We ran HSE06 hybrid DFT on a cobalt-for-lanthanum substitution in A-type La2O3 (charge -1, spin 3/2, about C3v symmetry, nucleus: La with 7 O at 2.37 to 2.84 Å, 3.92 Å from the atom with the most spin, mean of 6 alike) (remark: hardly checked against measurements for such a metal; the isotropic part lacks core polarization) and found that its A_iso(¹³⁹La) is 2.20 MHz and its anisotropic HF constant b of ¹³⁹La (defined by A∥ = a + 2b) is 0.31 MHz.
When a lanthanum-for-zirconium substitution complexed with a tungsten-for-hafnium substitution in HfO4Zr (Pc, no. 7) (polar orthorhombic phase, Hf and Zr in alternate (001) planes, charge 0, spin 1/2, about C1 symmetry, nucleus: La with 8 O at 2.29 to 2.89 Å, part of the defect, 3.74 Å from the atom with the most spin) is calculated with r²SCAN on HSE06 geometries (remark: hardly checked against measurements for such a metal; the isotropic part lacks core polarization), the A_iso(¹³⁹La) is -1.04 MHz and the anisotropic HF constant b of ¹³⁹La (defined by A∥ = a + 2b) is 0.51 MHz.